Compound  Symmetry  Case  Method  Remark  Isotropic hyperfine interaction with the oxygen-17 nucleus [MHz]  ¹⁷O dipolar hyperfine coupling T (A∥ = a_iso + 2T) [MHz]  ¹⁷O quadrupolar coupling constant C_Q [MHz]  ∫(ρ↑ − ρ↓) dV over the atom's Voronoi cell [electrons]
HfO2  Pca21  N on O's site next to Si on Hf's site, charge 0, spin 1/2, on the O site with 3 Hf at a mean 2.10 Å, about C1 symmetry, nucleus: O with 4 Hf at 2.11 to 2.27 Å, 2.88 Å from the atom with the most spin  DD-PBE0 on HSE06 geometries  this charge is never the stable one; the electron may be partly the host's own  -6.39  -2.95  -1.57  0.017